With B3LYP-D4/C-PCM, we obtain for the intermediate in the aqueous cleavage of the Si-N bond of SiH-NH at a corner of the cage Si4(NH)6, whose other corners bear H (a cluster model of silicon nitride) by water (helped by H3PO4) (3 further explicit waters, etchant at 1 mol/L, associative path; at this point: adduct) an internuclear distance of the scissile Si–N bond to the leaving group of 2.059 angstrom, a Si-O bond length (entering group) of 1.922 angstrom and a ∠(new ligand–central atom–leaving group) of 172 degrees.